First-principles data

r²SCAN run on cobalt at a Σ3 (112)[1-10] symmetrical tilt grain boundary in face-centered cubic iridium, substituting for Ir, 5.52 solute atoms per nm² finished: shortest Co-Ir distance = 2.61 Å, shortest Co-Co distance = 2.72 Å, Bader charge of the Co solute = 0.54 e, expansion normal to the boundary, relative to the clean one = -0.11 Å, magnetic moment of the Co solute = 1.93 μB